Calculated properties

DFT (r2SCAN) gives a (1 1 1)-oriented surface of Fe3Sn (Pm-3m) (t_film = 8.6 Å) a work function of 4.50 eV. PET-OMAD-S (machine-learned potential) gives the (100) surface of TiPt3 (I4/mmm) (5.8 Å film) a surface energy of 2.42 J/m². hybrid DFT (HSE06) gives the (11-20) surface of Rb2YScS4 (P-3m1) (9.8 Å film) a calculated smallest direct gap of 2.920 eV. DFT (r2SCAN) gives the (11-20) surface of Cs3GaF6 (R-3) (13.4 Å film) an ionization potential of 7.10 eV. DFT (r2SCAN) gives Hf5ZrO6 (P-6) an energy of formation of -2.81 eV per atom. DFT-PBEsol gives V2CrCo (P4/mmm) a density of states within about 0.4 eV of the Fermi level of 1.015 states/eV per atom, a spin polarisation near the Fermi level of 16.63 %, a shear modulus (Hill average) of 80.08 GPa, a Young's modulus (Hill average) of 215.6 GPa, an elastic constant C11 of 384.1 GPa and an elastic constant C12 of 168.2 GPa. DFT-PBEsol gives LiRh4ZnGa2 (P4/mmm) a volume of 12.9 Å³ per atom. BEEF-vdW gives Cu substituting for Ni (site 1 of 5) in MoMnNi14 (P4/mmm) (1 in 28) a density of states within about 0.4 eV of the Fermi level of 1.329 states/eV per atom, a spin polarisation near the Fermi level of -26.51 %, a net spin moment of the cell of 15.3 μB and a largest spin moment on one atom of 3.278 μB. hybrid DFT (HSE06) predicts that a (1 0 0)-oriented surface of MnCo5Ga2 (I4/mmm) (t_film = 8.0 Å) has a calculated band gap of 0.00 eV. DFT-PBEsol predicts that the point defect V(Si)⁰ in CaCu2SiS4 (I-42m) (supercell of 32 atoms) (remark: doubtful: the moment doesn't fit the electron count, so bands are partly filled on this k-mesh) has a net spin moment of the cell of 2.168 μB and a largest spin moment on one atom of 0.139 μB. DFT (r2SCAN) gives the point defect Ca(Pd)⁰ in CaPd2O4 (I41/a) (28-atom host supercell, chemical potentials taken from the elemental phases) a defect formation energy of -3.00 eV. PBE0-1/3 gives Sb substituting for Hf in MgV2HfO6 (R3) (1 in 4) a calculated gap between filled and empty levels of 2.714 eV, a net spin moment of the cell of 17 μB and a largest spin moment on one atom of 2.277 μB. r2SCAN+SOC predicts that La2AuZn4Al3 (P-4m2) has a density of states within about 0.4 eV of the Fermi level of 0.450 states/eV per atom. hybrid DFT (HSE06) gives W substituting for Ti in Sr3Ti2AlO9 (P-3m1) (1 in 6) a density of states within about 0.4 eV of the Fermi level of 0.218 states/eV per atom. mBEEF predicts that ZrRuIrRh (Pmmm) (remark: doubtful: it includes the strain energy of another functional's geometry) has an energy of mixing from ZrRuIr2 and ZrRuRh2 in the P4/mmm structure of -3.628 meV/atom. hybrid DFT (HSE06) predicts that a (1 1 0)-oriented surface of Pt3Ni5 (P4/mmm) (t_film = 3.8 Å) has a net moment of 0.76 μB per atom. DFT (r2SCAN) gives LaPtSn2 (P21/m) a lattice constant a of 4.693 Å, a lattice constant b of 9.527 Å and a lattice constant c of 9.198 Å. MS-PBEl gives Ta2NbCN2 (P3m1) a density of states within about 0.4 eV of the Fermi level of 0.404 states/eV per atom. hybrid DFT (HSE06) gives the point defect V(Ca)⁰ (site 1 of 2) in Ca3Pt4Ga4 (I-42m) (supercell of 33 atoms) a density of states within about 0.4 eV of the Fermi level of 0.328 states/eV per atom. HSE06+D3(BJ) gives the point defect Nb(W) (next to 6 Se) in W3MoS2Se6 (Cm) (site fraction 1/6) (remark: doubtful: it includes the strain energy of another functional's geometry) a substitution energy of -0.73 eV. CAM-B3LYP gives Ruddlesden-Popper Sr3Mn2O7 (remark: not the ground state) a calculated widest gap near the Fermi level of 3.829 eV, a calculated gap between filled and empty levels of 3.829 eV and a largest spin moment on one atom of 2.784 μB. DFT (r2SCAN) gives the point defect S(O) (site 2 of 2) in orthorhombic perovskite ScAlO3 (site fraction 1/24) a substitution energy of 5.78 eV. hybrid DFT (HSE06) predicts that Ag substituting for Au (next to 8 Au and 6 Mg) in Mg2Au4Sn (C2/m) (1 in 24) (remark: doubtful) has a density of states within about 0.4 eV of the Fermi level of 0.256 states/eV per atom. DFT (r2SCAN) gives Cu substituting for Ni in WNiAl2 (Fm-3m) (1 in 8) a density of states within about 0.4 eV of the Fermi level of 0.708 states/eV per atom. hybrid DFT (HSE06) gives a (10-10) film of YPt2Sn (about 12 Å thick, with Pd for the outermost Pt) a work function of 3.44 eV. DFT (LDA) predicts that the point defect P(Al)⁰ (site 1 of 2) in GaAlP2 (Pmm2) (48-atom host supercell, chemical potentials taken from the elemental phases) (remark: doubtful: it includes the strain energy of another functional's geometry) has a defect formation energy of 2.96 eV. HSE03 predicts that a film with its surfaces parallel to the (001) planes of VPd (thickness ≈ 12 Å, Ag substituted for the outermost Pd) has a work function of 4.15 eV. PET-OMAD-S (machine-learned potential) predicts that CsRbAuCl (R3m) (remark: without LO-TO splitting) has a top optical phonon of 110 cm⁻¹. DFT-PBEsol predicts that the point defect W(Zr)⁰ in ZrW2O8 (Pmn21) (44-atom host supercell, chemical potentials taken from the elemental phases) has a defect formation energy of 5.61 eV. DFT-PBEsol gives the point defect Bi(Ti) (5-fold site) in TiO2-B (site fraction 1/12) a net spin moment of the cell of 1 μB and a largest spin moment on one atom of 0.126 μB. DFT (r2SCAN) predicts that Sr2Ni5PdSn (Cm) has a bulk modulus of 87 GPa. MACE-MPA-0 (machine-learned potential) gives a (1 1 0)-oriented surface of ScPtAgZn (F-43m) (t_film = 4.5 Å) a surface energy of 0.88 J/m².